| formula | space group | system | functional | remark | result |
|---|---|---|---|---|---|
| α-Al2O3 | R-3c | F on O's site next to a vacancy of O, net spin 1 μB at charge 0 and 0 μB at charge -1 | DD-r²SCAN | such values missed their lab check | FWHM at 0 K of the luminescence from hole capture by a centre of charge -1 0.75 eV |
| monoclinic HfO2 | P2_1/c, No. 14 | oxygen–hafnium divacancy (V_O–V_Hf), on O bonded to 3 Hf at 2.08 Å on average, magnetization 1 μB per cell at charge -1 and 0 μB per cell at charge -2 | DD-r²SCAN | one charge is never the lowest (negative U); such values missed their lab check | emission FWHM at 0 K for electron capture in charge state -1 0.60 eV |
| ZrSiO4 | I41/amd | vacancy of Si, net spin 1 μB at charge -3 and 0 μB at charge -4 | HSE | one charge is never the lowest (negative U); such values missed their lab check | emission FWHM at 0 K for electron capture in charge state -3 0.64 eV |
| C | Fd-3m | O on C's site next to a vacancy of C, net spin 1 μB at charge +1 and 2 μB at charge 0 | DD-r²SCAN | may be a broken-symmetry spin state; such values missed their lab check | emission FWHM at 0 K for electron capture in charge state +1 0.22 eV; FWHM at 0 K of the luminescence from hole capture by a centre of charge 0 0.25 eV |
| β-Ga2O3 | C2/m, No. 12 | substitutional P impurity at the O site (P_O), O site in a shell of 3 Ga, mean radius 1.91 Å, charge states +3 and +2 with net moments of 0 μB and 1 μB respectively, the +3 state being metastable | DD-r²SCAN | it has rearranged away from the named sites; a lower electronic state was found; one charge is never the lowest (negative U); one vibration describes it poorly; the host also self-traps holes; such values missed their lab check | FWHM at 0 K of the luminescence from hole capture by a centre of charge +2 0.40 eV |
| beta-Si3N4 | P6_3/m, No. 176 | defect pair of a N vacancy and a substitutional C impurity at the Si site (V_N–C_Si), N site in a shell of 3 Si, mean radius 1.74 Å, charge states 0 and -1 with net moments of 1 μB and 0 μB respectively, the 0 state being metastable | HISS | such values missed their lab check | emission FWHM at 0 K for electron capture in charge state 0 0.63 eV; FWHM at 0 K of the luminescence from hole capture by a centre of charge -1 0.78 eV |
| h-BN | P6_3/mmc, No. 194 | H interstitial defect (H_i), total magnetization (μB): 0 for q = +1, 1 for q = 0 | DD-r²SCAN | one charge is never the lowest (negative U); such values missed their lab check | FWHM at 0 K of the luminescence from hole capture by a centre of charge 0 0.53 eV |
| ordered Hf0.5Zr0.5O2 | Pc, No. 7 | substitutional N impurity at the O site (N_O), at an O site coordinated by 2 Hf and 1 Zr (mean distance 2.11 Å), magnetic moment 1 μB in charge state +2 and 0 μB in charge state +1, metastable configuration in charge state +1 | HSE | the host also self-traps holes; such values missed their lab check | FWHM at 0 K of the luminescence from hole capture by a centre of charge +1 0.55 eV |
| cubic Y2O3 | Ia-3, No. 206 | substitutional Si impurity at the Y site (Si_Y), Y site in a shell of 6 O, mean radius 2.28 Å, charge states -1 and -2 with net moments of 0 μB and 1 μB respectively, the -2 state being metastable | HSE | it has rearranged away from the named sites; the host also self-traps holes; such values missed their lab check | FWHM at 0 K of the luminescence from hole capture by a centre of charge -2 0.55 eV |